Computed values

r2SCAN gives Mg2GeSiN4 (space group Pc, no. 7) a mass density of 3.82 g cm⁻³, a formation energy ΔEcp relative to the most competing phases of 3 meV/atom and a cohesive energy of the solid of 4.94 eV atom⁻¹.
r2SCAN predicts that rutile-type FeF2 has a bulk modulus B of 112 GPa. Measurements on it find a bulk modulus of 100 GPa.